With r2SCAN+SOC, we obtain for Cu4Ge (P4/nbm) a volume of 13.4 Å³/atom.